First-principles data

Compound, Symmetry, Case, Method, Result
BaPtCl6, "C2/c, No. 15", point defect V_{Ba}, r2SCAN+rVV10 with HSE06 band edges, PL band width W(300 K) for electron capture by the -1 state 0.35 eV
ZnSe2O5 (11-1) surface, "C2/c, No. 15", "O-terminated, with Se beneath, from the bulk band edges", DFT-r2SCAN, electron affinity 2.93 eV